Simulation summary

## MnNi2Al4 (R-3m), zinc incorporated on the nickel sublattice (Zn_Ni), substituted fraction x = 1/8
HSE06 results
maximum local spin moment: 3.652 μ_B

## Mg3RuO6 (R-3)
HISS results
maximum local spin moment: 1.899 μ_B

## InAl3P3Sb (R3m), neutral indium vacancy defect (Vac_In), 32-atom host supercell
r2SCAN results
maximum local spin moment: 0.376 μ_B

## Rb2KMnF6 (I4/m)
r2SCAN+rVV10 results
maximum local spin moment: 3.427 μ_B